{"compound": "Ag3NiBr2F6", "space_group": "C2/m", "method": "r2SCAN+U", "electronic density of states at the Fermi level N(E_F) [per eV per atom]": 0.19}
{"compound": "Y2PtZn2", "space_group": "C2/m", "method": "r²SCAN", "electronic density of states at the Fermi level N(E_F) [per eV per atom]": 0.69}